Calculations on Ga-site W with added H close to the a-SiO2/a-InGaZnO4 interface (d_int = 2.7 Å (in a-InGaZnO4, from interface #1)) with r2SCAN meta-GGA (remark: one site in one model; the passivant doesn't stay bonded at the defect; its depth differs with its charge; this method missed its lab check) yield an O-H bond distance, charge state +4 of 0.981 Å, a harmonic wavenumber of the O-H stretching vibration for charge state +4 of 3399 1/cm, an anharmonic oxygen-hydrogen stretching wavenumber, charge +4 of 3111 1/cm, a harmonic ν̃(O–D) for defect charge +4 of 2475 1/cm and an anharmonic O-D stretch wavenumber at charge state +4 of 2323 1/cm.